Calculated properties

Formula  Space group  Case  Theory  Remark  Result
rhombohedral Zn3GaAlSe6  No. 146  -  r²SCAN  -  rms vibrational amplitude of zinc along a single axis at T = 298 K 0.117 Å; rms vibrational amplitude of gallium along a single axis at T = 298 K 0.103 Å; rms vibrational amplitude of aluminum along a single axis at T = 298 K 0.102 Å; rms vibrational amplitude of selenium along a single axis at T = 298 K 0.102 Å
orthorhombic La2S3 (dilanthanum trisulfide)  No. 62  -  r2SCAN+SOC  The undoped crystal's own electrons and holes change the coefficient by 10 μV/K or more up to 10¹⁸ per cm³ at 900 K, and the second set's often at heavier doping and lower temperature too. Those values hang on the gap, and on giving electrons and holes the same relaxation time. r2SCAN usually makes a gap too narrow. HSE06 gives these bands a gap of 1.68 eV  thermoelectric power of the undoped crystal at 900 K with density-of-states scattering -722 uV/K
Co5FeS8  F-43m  -  r2SCAN+U and HSE06  -  static k value 12.5
rhombohedral CaLaAsTe  No. 160  300 K  r2SCAN+rVV10  -  median free path of the heat carriers 35 nm; median v_g of heat-carrying phonons 1.8 km s⁻¹; median lifetime of heat-carrying phonons 17 ps